The (0 1 0) surface plane of HgCd2Se2Te (Cm) (11.0 Å thick film) was studied in HISS, where its conduction band minimum below the vacuum level equals 4.2 eV. A neutral Ni vacancy (next to 4 Co, 4 Fe and 4 Pt) in Fe2CoPt3Ni2 (Pmmm) (32-atom cell) was studied in DFT-r2SCAN, where its average outward displacement of the defect's nearest neighbors equals -0.013 Å and its greatest distance moved by any host atom equals 0.050 Å. A neutral cobalt vacancy defect (Vac(Co)) (site 3 of 4) in Co8MoNb2Ta (Cm) (supercell of 36 atoms) was studied in DFT-PBEsol, where its near-Fermi-level density of states (DOS, window half-width ≈ 0.4 eV) equals 1.422 states/eV per atom and its max. atomic spin moment m_s equals 0.000 μ_B. A silicon dopant on an arsenic site (Si(As)) in Pd2CaPAs (I4mm) (substituted fraction x = 1/9) was studied in DFT-PBEsol, where its near-Fermi-level density of states (DOS, window half-width ≈ 0.4 eV) equals 0.400 states/eV per atom. Within r²SCAN+rVV10, the (1 0 0) surface plane of ZnPt2Sc (I-4m2) (7.6 Å thick film) is found to have a work function Φ of 4.3 eV. Within DFT-r2SCAN, the (1 1 0) surface plane of SnPb4S5 (I4/m) (13.1 Å thick film) is found to have a specific surface energy of 0.3 J m-2. Within r²SCAN+D3(BJ), the (100) surface of VOF (P41212) (9.2 Å film) is found to have a magnetic moment of 0.7 μB/atom. Within DFT (LDA), a silicon dopant on a bismuth site (Si(Bi)) (site 2 of 3) in Bi3SbTe6 (P2_1/m) (substituted fraction x = 1/12) (remark: doubtful: it includes the strain energy of another functional's geometry) is found to have a substitution energy of 1.1 eV.